First-principles data

Task: estimate the DFT (PBEsol) result for Pd3Ru2PtSi3 (Amm2, orthorhombic).
Answer: Pt–neighbour distance averaged over the 4 closest atoms 2.451 Å

Q: What does DFT (PBEsol) give for PtSeS (P2_1/c, monoclinic)?
A: The Pt–neighbour distance averaged over the 4 closest atoms is 2.368 Å.

Task: estimate the DFT (PBEsol) result for Pd3Ir2PtGe3 (Pm).
Answer: Pt–neighbour distance averaged over the 4 closest atoms 2.684 Å and Ir–neighbour distance averaged over the 4 closest atoms 2.447 Å

Q: What does DFT (PBEsol) give for PdPt3Se4S4 (P-1)?
A: The Pt–neighbour distance averaged over the 4 closest atoms is 2.366 Å.